DFT results

r2SCAN on HSE06 geometries predicts that interstitial Ta in α-Al2O3 [R-3c] (charge -1, spin 1, about C1 symmetry) (remark: this charge is never the stable one; the ground state is unsure) has a net spin on all the Al atoms of 0.27 electrons, a net spin on all the O atoms of 0.52 electrons and a net spin on all the Ta atoms of 1.21 electrons.
r2SCAN on HSE06 geometries gives Ca on Al's site next to interstitial H in wurtzite AlN [P63mc] (charge +1, spin 1/2, about C1 symmetry) a net spin on all the Al atoms of 0.00 electrons, a net spin on all the Ca atoms of 0.05 electrons, a net spin on all the H atoms of 0.00 electrons and a net spin on all the N atoms of 0.95 electrons.